Simulation summary

monoclinic Sr6Bi3IBr2 (C2/m, monoclinic), +4.5% (001) biaxial strain, out-of-plane dimension fixed by MACE-MPA-0 (machine-learned potential) -> wavenumber of the lowest-lying optical phonon at the Brillouin zone centre (negative if imaginary) -26.70 1/cm
hexagonal Hf2InN (P63/mmc, hexagonal) by DFT-PBEsol -> bulk resistivity at room temperature 23.1 μΩ cm
tetragonal Li2CaTiO4 (I-42m, tetragonal) by r2SCAN+SOC -> mean atomic volume 11.1 Å3/atom
MgGeO3 ilmenite by DFT (r2SCAN) -> wavenumber of the lowest-lying optical phonon at the Brillouin zone centre (negative if imaginary) 204.4 1/cm